Pb4SO3, nanosheet by DFT (PBEsol) (remark: doubtful: it includes the strain energy of another functional's geometry) => formation energy -0.75 eV/atom
orthorhombic WNbSi4 (#65) by SevenNet-0 (machine-learned potential) => formation energy -0.42 eV/atom
trigonal Ga6PN5 (#157) by DFT (PBEsol) => formation energy -0.45 eV/atom
HfSnGe2O8 (C222) by MACE-MPA-0 (machine-learned potential) => formation energy -2.18 eV/atom
Si3As4 (P-43m) by r2SCAN meta-GGA => formation energy -0.06 eV/atom
cubic CdLi6Cl8 (#225) by PBEsol+D3(BJ) => formation energy -1.94 eV/atom
hexagonal RuMoN2 (#194) by PET-OMAD-S (machine-learned potential) => formation energy -0.13 eV/atom
rock salt lead monosulfide by DFT-LDA (remark: doubtful: it includes the strain energy of another functional's geometry) => formation energy -0.58 eV/atom [observed: formation enthalpy = -100.4 kJ/mol (298 K)]
CaY2Se4 (P2/m) by revPBE (remark: doubtful: it includes the strain energy of another functional's geometry) => formation energy -1.88 eV/atom
orthorhombic SnZrSe4 (#74) by DFT (PBEsol) (remark: doubtful: it includes the strain energy of another functional's geometry) => formation energy -0.77 eV/atom
monoclinic In6As2Sb3P (#8) by DFT (PBE) => formation energy 0.01 eV/atom
wurtzite cadmium(II) selenide (#186) by MS2 (remark: doubtful: it includes the strain energy of another functional's geometry) => formation energy -0.57 eV/atom [observed: formation enthalpy = -145.62 kJ/mol]
monoclinic ordered YAl2In0.5Ga0.5N4 (#12) by PET-OMat-S (machine-learned potential) => formation energy -0.88 eV/atom
monoclinic NiCoSi2 (#4) by DFT (PBE) => formation energy -0.52 eV/atom
monoclinic SnSi6Ge7 (#5) by DFT-LDA (remark: doubtful: it includes the strain energy of another functional's geometry) => formation energy 0.03 eV/atom
monoclinic ordered Sn0.5Ge0.25Si0.25O2 (#12) by r2SCAN meta-GGA (remark: doubtful: it includes the strain energy of another functional's geometry) => formation energy -2.04 eV/atom
rhombohedral Cs2H6SnO6 (#148) by DFT (PBE) => formation energy -1.32 eV/atom
rhombohedral AlInO3 (#155) by DFT (PBE) (remark: doubtful: it includes the strain energy of another functional's geometry) => formation energy -2.13 eV/atom
WMoO6 (Pm), sheet, 1 layer by DFT (PBE) (remark: doubtful: it includes the strain energy of another functional's geometry) => formation energy -1.99 eV/atom
Rb3NaF4 (Pm-3m) by DFT (PBEsol) => formation energy -2.60 eV/atom
monoclinic ordered Hf0.8Zr0.2Se2 (#12), nanosheet, 1-layer by PET-OMAD-S+D3(BJ) (machine-learned potential) => formation energy -1.13 eV/atom
tetragonal zircon bismuth vanadium tetraoxide (#141) by WC (remark: doubtful: it includes the strain energy of another functional's geometry) => formation energy -1.97 eV/atom
monoclinic ordered Ge0.4Si0.6 (#12) by SevenNet-0 (machine-learned potential) => formation energy -0.02 eV/atom
trigonal B6N3AsP2 (#157) by MACE-MPA-0 (machine-learned potential) => formation energy -0.16 eV/atom